Calculated properties

Compound	Symmetry	Case	Functional	Remark	Result	observed
RaAg2MnV2O8	P-3, #147	-	r2SCAN+U	-	formation energy -2.1 eV per atom	-
ordered Hf0.8Zr0.2N	I4/m, #87	(100) surface plane	DFT-r2SCAN	-	surface energy 2.1 J/m²	-
Pr2Zn7Al	P-4m2, #115	gap: HSE06, wavelength: 365, period: 100, width: 30, height: 150	Meep, on PBEsol	-	wire-grid extinction ratio at 365 nm 33.4 dB; wire-grid transmittance at 365 nm 66 %	-
ordered Hg0.2Cd0.8Se	R3m, #160	-	HSE06+D3	-	net magnetic moment 0.0 μB per atom	-
Sc7Au2Te2	Imm2, #44	-	DFT-HSE06	-	density 6.31 g/cm³; energy above competing phases 33 meV/atom	-
SrCa2O3	P-3m1, #164	-	DFT-HSE06	-	lattice thermal conductivity in its best direction at 300 K by the Boltzmann equation in HSE06 9.17 W/(m K)	-
TiVB3	Cmcm	(101) surface	DFT-r2SCAN	-	surface energy 3.4 J/m²	-
TaFePd6	P4/mmm	-	DFT-r2SCAN	-	calculated band gap 0.0 eV	-
CuHg2AlS4	I-4, #82	-	a photodiode's simulation (drift-diffusion, with HSE06's gap and carriers and r2SCAN's spectrum)	-	bandwidth-efficiency product 0.00 GHz; quantum efficiency at 940 nm 0.00 %	-
Sr3Ge2N2	P21/m	-	DFT-r2SCAN	-	density 4.63 g/cm³; energy above competing phases -11 meV/atom; cohesive energy 4.06 eV/atom; states at Fermi level 0.15 per eV per atom	-
NdPtGe	I41md, #109	(112) surface plane	DFT-r2SCAN	-	surface energy 1.1 J/m²	-
Al5As3Se3	Pmm2	-	DFT-r2SCAN	-	formation energy -0.8 eV per atom	-
rutile GeO2	P42/mnm	-	r2SCAN+rVV10	-	net magnetic moment 0.0 μB per atom	-
PaMg2Rh3	Cmmm, #65	-	r2SCAN, for the best-conducting or the mean polarisation	above a zero of ε1 at 0.65 eV that is too damped to count	energy of the lowest plasmon for the best-conducting or the mean polarisation 12.59 eV	-
Bi2TeSe2	Pnma, #62	-	r2SCAN+rVV10	-	formation energy -0.3 eV per atom	Bi2TeSe2 (R-3m): formation enthalpy = -128 kJ/mol
Al2SnTe	I-42d	-	r2SCAN+rVV10	-	lattice thermal conductivity along a at 300 K by the Boltzmann equation in r2SCAN 19.24 W/(m K); lattice thermal conductivity along b at 300 K by the Boltzmann equation in r2SCAN 19.24 W/(m K); lattice thermal conductivity along c at 300 K by the Boltzmann equation in r2SCAN 16.60 W/(m K); free path beyond which half of the heat is carried at 300 K by the Boltzmann equation in r2SCAN 254.0 nm; mean lattice thermal conductivity with one isotope of each element at 300 K by the Boltzmann equation in r2SCAN 19.47 W/(m K); share of the heat-carrying phonons' scattering that is by four-phonon collisions at 300 K by the Boltzmann equation in r2SCAN 14.0 %	-